Compound	Symmetry	Case	Method	Remark	Average volume per atom [Å3/atom]
Cd₆Zn	R3̄	-	PBEsol	-	20
KCdPS₄	I4̄	-	PBEsol	-	29
FeCo₂	Cmmm	-	PET-OMat-S (machine-learned potential)	not the ground state	11
YIrAl₆	P4/mmm	-	vdW-DF2	-	20
NpB₂Ge	R3̄m	-	LDA	-	15
Ru₃Ga₂B₂	Cmmm	-	PBEsol	-	11
Pb₂CdSn₃S₆	C2/m	uniaxial strain ∥ [100]: -1%	PBEsol	-	24
Y2TiN3	Cmmm	-	PBEsol	-	13
Ge4P5N3	R3	-	r2SCAN	-	14
TiPdSi₂	P4/mmm	biaxially strained by +1% in the (001) plane	r2SCAN	-	14
CmPt₂	Fd3̄m	at 12 gigapascals	LDA	-	17
La₄BiS₇	P4̄m2	at 4 gigapascals	PBEsol	-	22